{"compound": "NpBiRb2O6", "space_group": "Fm-3m", "method": "r²SCAN shifted to the HSE06 gap", "direct contribution to the absorption coefficient at 589 nm [per μm]": 0.00, "η_max of an ideal 0.5 μm thick solar cell (direct transitions only) [%]": 1.9}